* In5Al2As4Sb3 (space group R3m, rhombohedral): SevenNet-l3i5 (machine-learned potential) Hill-averaged shear modulus GH 18.25 GPa, E_Hill 48.36 GPa, C11 71.65 GPa, C12 33.51 GPa, C13 30.74 GPa, C33 81.04 GPa
* Ba3MgN (space group Pm-3m, cubic): PET-MAD-S 1.6 (machine-learned potential) Hill-averaged shear modulus GH 17.37 GPa, E_Hill 43.78 GPa, C11 64.52 GPa, C12 13.32 GPa, C44 13.34 GPa, polycrystalline Poisson's ratio ν (Hill average) 0.260
* ordered In0.4Al0.6As (space group Imm2, orthorhombic): PET-MAD-S 1.6 (machine-learned potential) Hill-averaged shear modulus GH 33.33 GPa, E_Hill 84.93 GPa, polycrystalline Poisson's ratio ν (Hill average) 0.274, empirical Vickers hardness estimate 5.032 GPa, longitudinal sound velocity vl (polycrystalline) 4.846 km/s, polycrystalline shear wave velocity 2.703 km/s
* ordered HgSe0.75Te0.25 (space group Pmm2, orthorhombic): PET-OMat-S (machine-learned potential) Hill-averaged shear modulus GH 14.30 GPa, E_Hill 38.28 GPa, polycrystalline Poisson's ratio ν (Hill average) 0.339, longitudinal sound velocity vl (polycrystalline) 2.795 km/s, polycrystalline shear wave velocity 1.381 km/s, Debye temperature (elastic) 144.9 K
* TiZnIn2 (space group P4/mmm): HSE06 (remark: doubtful: differences from other cells or methods may come from unequal k-meshes, smearings or other settings) Hill-averaged shear modulus GH 53.31 GPa, E_Hill 134.3 GPa, C11 170.5 GPa, C12 51.52 GPa, C13 55.57 GPa, C33 171.3 GPa
* In3P2Sb (space group Imm2, orthorhombic): PET-MAD-S 1.6 (machine-learned potential) Hill-averaged shear modulus GH 25.91 GPa, E_Hill 67.40 GPa, polycrystalline Poisson's ratio ν (Hill average) 0.300, empirical Vickers hardness estimate 3.913 GPa, longitudinal sound velocity vl (polycrystalline) 4.206 km/s, polycrystalline shear wave velocity 2.246 km/s
* MgBe3O4 (space group P63mc): PET-OMAD-S (machine-learned potential) Hill-averaged shear modulus GH 89.37 GPa, E_Hill 229.6 GPa, C11 277.3 GPa, C12 128.1 GPa, C13 115.0 GPa, C33 332.7 GPa
* ordered MgGe0.5Si0.5As2 (space group I-42m, tetragonal): PBEsol Hill-averaged shear modulus GH 20.67 GPa, E_Hill 55.47 GPa, C11 70.62 GPa, C12 54.63 GPa, C13 44.46 GPa, C33 100.9 GPa